DFT results

TlMnBr₃ (space group #221), in the TlMnCl₃ lattice
functional: SCAN
magnetic moment: 0.00 μB per atom

Ag₂CdSiS₂Se₂ (space group #5)
functional: TASK
hole mass (harmonic mean over directions): 1.074 m_e
median energy of the optical transitions: 6.692 eV

FeIrNi₆ (space group #123)
functional: DFT-LDA
remark: without LO-TO splitting
highest zone-center phonon: 281 cm⁻¹

Sr4WSnO8 (space group P4/mmm)
functional: MACE-MPA-0 (machine-learned potential)
volume: 15.1 Å³ per atom

Pt5CuSi (space group P4/mmm)
functional: DFT (r2SCAN)
density: 16.91 g/cm³
mean distance to the nearest neighbour: 2.527 Å
lattice constant a: 3.877 Å
lattice constant c: 6.971 Å
mean distance from the Cu site to its 12 nearest neighbours: 2.772 Å

Cu₂BiScSe₄ (space group #38)
functional: DFT (PBEsol)
formation energy: -0.54 eV per atom

In₄Al₂P₅As (space group #156), (0001)-plane biaxial strain: +0.8%
functional: hybrid DFT (HSE06)
theoretical band gap: 1.56 eV

V₂CrN (space group #194)
functional: PET-OMat-S (machine-learned potential)
volume: 11.2 Å³ per atom

Co3NiGe4 (space group C2/m)
functional: HSE12s
theoretical band gap: 0.00 eV

ordered TiIn₀.₈Al₀.₂ (space group #123)
functional: DFT-LDA
density of states within about 0.2 eV of the Fermi level: 0.919 states/eV per atom

LiHg₂TlS₄ (space group #121)
functional: SevenNet-0+D3(BJ) (machine-learned potential)
shear modulus (Hill average): 6.56 GPa
Young's modulus (Hill average): 18.80 GPa
elastic constant C11: 49.16 GPa
elastic constant C12: 46.05 GPa
elastic constant C13: 44.15 GPa
elastic constant C33: 53.56 GPa

CoNi₅ (space group #10)
functional: DFT (PBEsol)
volume: 10.4 Å³ per atom